DFT (r2SCAN) predicts that ZnLiCsS2 (#119) (remark: without LO-TO splitting) has a top zone-centre optical mode of 415 cm^-1.
DFT (PBEsol) predicts that GaInLi2O4 (#82) (remark: without LO-TO splitting) has a top zone-centre optical mode of 640 cm^-1.
DFT (r2SCAN) gives Al6InSb3As4 (#12) (remark: without LO-TO splitting) a top zone-centre optical mode of 271 cm^-1.
DFT (PBEsol) gives CsCl-type RuSi (shear strain of +1.12% between the [110] and [001] directions) (remark: without LO-TO splitting) a top zone-centre optical mode of 253 cm^-1.